Calculated properties

Pb2CaB2Se6 [C2/m, #12] / PET-OMat-S (machine-learned potential) (remark: without LO-TO splitting) / highest optical phonon frequency at Γ 721 cm^-1
HfV2C2 [R-3m, #166] / MACE-MPA-0 (machine-learned potential) (remark: without LO-TO splitting) / highest optical phonon frequency at Γ 530 cm^-1
neptunium(III) iodide (NpI3) [P63/m, #176] / r2SCAN (remark: not the ground state; doubtful; without LO-TO splitting) / highest optical phonon frequency at Γ 109 cm^-1
YPb2 [I41/amd, #141] / LDA (remark: without LO-TO splitting) / highest optical phonon frequency at Γ 128 cm^-1
ordered Na0.5Li0.5Sn2Cl5 [I422, #97] / MACE-MPA-0 (machine-learned potential) (remark: without LO-TO splitting) / highest optical phonon frequency at Γ 256 cm^-1
Mo4NiGaC2 [P-6m2] / SevenNet-0 (machine-learned potential) (remark: without LO-TO splitting) / highest optical phonon frequency at Γ 570 cm^-1
CaAuAs [P4/nmm] / PET-OMAD-S (machine-learned potential) (remark: without LO-TO splitting) / highest optical phonon frequency at Γ 195 cm^-1
CaPb3 [Pm-3m], -2% biaxial strain in the (001) plane / PBEsol (remark: without LO-TO splitting) / highest optical phonon frequency at Γ 161 cm^-1